Calculated properties

Crystal & Space group & Method & Shear elastic modulus [GPa] & Modulus of elasticity in tension [GPa] \\
\hline
Hf$_{15}$PtGe$_{16}$ & No. 8 & r2SCAN & 51 & 135 \\
RuSO4 & Cmcm & r2SCAN & 59 & 149 \\
AgNpO$_4$ & No. 14 & r2SCAN & 17 & 48 \\
LiAgF$_6$ & No. 163 & r2SCAN+rVV10 & 8 & 22 \\